formula & space group & system & theory & remark & mean in-plane normal stress in the tension-positive convention [GPa] \\
\hline
Si$_{5}$GeN$_{8}$ & Pm & ε$_{biax}$ = -2.4% in the (100) plane & DFT (PBEsol) & - & -11.49 \\
Na-Pb compound NaPb$_{3}$ & P4/mmm & ε$_{biax}$ = -0.75% in the (110) plane & r2SCAN meta-GGA & - & -0.179 \\
Ag3CuIn8 & C222 & -4.5% biaxial strain in the (001) plane, other dimensions held & DFT (PBE) & - & -8.325 \\
SrCu2O3 & Cmmm & -3% biaxial strain in the (001) plane & DFT (PBE) & doubtful & -13.01 \\
CsSnBrI$_{2}$ perovskite & P4/mmm & ε$_{biax}$ = -0.75% in the (001) plane & DFT (PBEsol) & - & -0.390 \\
fluorite-type nickel disilicide & - & ε$_{biax}$ = -0.8% in the (110) plane & DFT-LDA & doubtful & -2.210 \\
HfTiSi$_{2}$O$_{8}$ & Pm & -3% equibiaxial strain in (001), other strain components zero & DFT (PBE) & - & -17.67 \\
Pd-Au-Sn compound PdAuSn$_{8}$ & C222 & ε$_{biax}$ = -3% in the (100) plane & r2SCAN meta-GGA & - & -3.204 \\
W$_{2}$MoO$_{9}$ (tungsten molybdenum oxide) & Cmmm & ε$_{biax}$ = -3% in the (010) plane & DFT (PBEsol) & - & -16.78 \\
La$_{2}$BiSb$_{3}$ (lanthanum bismuth antimonide) & Aem2 & ε$_{biax}$ = -1% in the (001) plane & DFT (PBEsol) & - & -1.169 \\
beta-germanium(IV) nitride & P6$_{3}$/m & ε$_{biax}$ = +2% in the (0001) plane & DFT (PBE) & - & 7.372 \\
LaYAl2O6 & R32 & -3% biaxial strain in the (10-10) plane, other dimensions held & DFT (PBEsol) & - & -16.62 \\
Hg6Si2O7 & C2/m & +2% biaxial strain in the (010) plane & DFT (PBEsol) & - & 3.199 \\
WMoO$_{6}$ (tungsten molybdenum oxide) & Pmm2 & ε$_{biax}$ = -1.5% in the (001) plane & DFT (PBEsol) & - & -6.691 \\
Ge$_{2}$Ga$_{2}$Te$_{5}$ & P$\bar{3}$m1 & ε$_{biax}$ = -2% in the (0001) plane & DFT-LDA & - & -1.976 \\
InNbC$_{2}$ (indium niobium carbide) & P6$_{3}$mc & +2.4% equibiaxial strain in (11$\bar{2}$0), other strain components zero & DFT (PBEsol) & - & 6.837 \\
Au-Ag-In compound AuAg$_{3}$In & R3m & ε$_{biax}$ = -0.75% in the (0001) plane & r2SCAN meta-GGA & - & -0.842 \\
Ca$_{2}$SnTeO$_{6}$ & C2/m & +1.5% equibiaxial strain in (001), other strain components zero & DFT (PBE) & - & 4.101 \\
Ge5SiN8 & F-43m & -3% biaxial strain in the (001) plane, other dimensions held & DFT (PBEsol) & - & -20.32 \\
Sn5SiGe6 & P3m1 & -1% biaxial strain in the (11-20) plane & MS2 & - & -1.232 \\
wurtzite magnesium telluride & P6$_{3}$mc & ε$_{biax}$ = -1.2% in the (0001) plane & DFT-LDA & - & -0.601 \\
Cd$_{3}$Hg$_{2}$S$_{2}$Te$_{3}$ & Cm & +3% equibiaxial strain in (001), other strain components zero & DFT-LDA & - & 2.945 \\
strontium hafnate & P4/mbm & -4.5% equibiaxial strain in (110), other strain components zero & DFT (PBEsol) & - & -25.19 \\
AgCu$_{3}$O$_{2}$ (silver copper oxide) & Cmce & ε$_{biax}$ = +2% in the (001) plane & DFT-LDA & doubtful & 1.087 \\
SnZnS$_{2}$ (tin zinc sulfide) & R3m & ε$_{biax}$ = -2.4% in the (0001) plane & rev-vdW-DF2 & doubtful & -2.787 \\
MgSnN2 & P3m1 & -3% biaxial strain in the (0001) plane & DFT (PBE) & - & -8.502 \\
MgCd & P3m1 & +1.5% biaxial strain in the (0001) plane & DFT (PBE) & - & 0.977 \\
GeSi2N4 & R3m & +3.6% biaxial strain in the (11-20) plane, other dimensions held & DFT-LDA & - & 23.14 \\
Sn2Ge2SeSTe2 & Pm & +3% biaxial strain in the (001) plane & r2SCAN+rVV10 & - & 1.296 \\
Zn$_{4}$WO$_{7}$ (zinc tungsten oxide) & F$\bar{4}$3m & +2% equibiaxial strain in (111), other strain components zero & DFT-LDA & - & 7.117 \\
La$_{2}$AlLuO$_{6}$ (lanthanum aluminum lutetium oxide) & Pm & +1.6% equibiaxial strain in (001), other strain components zero & DFT (PBE) & - & 3.897 \\
TiCoGe (titanium cobalt germanide) & P$\bar{6}$2m & ε$_{biax}$ = +1.2% in the (11$\bar{2}$0) plane & DFT (PBE) & doubtful & 3.391 \\